1. cubic pyrochlore calcium pyrotantalate, Al at an interstitial site (Al_i): the study of a defect (r²SCAN, against HSE06's band edges, with one trapped carrier's self-interaction removed) energy of formation of the defect with the Fermi energy at the gap centre, in the growth limit that favours it 0.21 eV, ΔE_f of the interstitial (E_F at mid-gap, μ of the pure element) -1.48 eV
2. Sr2Sc2O5 in Ima2: r²SCAN+rVV10 calculated density 4.32 g/cm^3, energy above the convex hull of competing phases 45 meV per atom, cohesive energy 6.47 eV per atom
3. Cs2SiB4O9 in C2: r2SCAN magnetic moment per atom 0.00 μB per atom
4. YSbSe3 in Pnma: HSE06+D3 calculated band gap 1.30 eV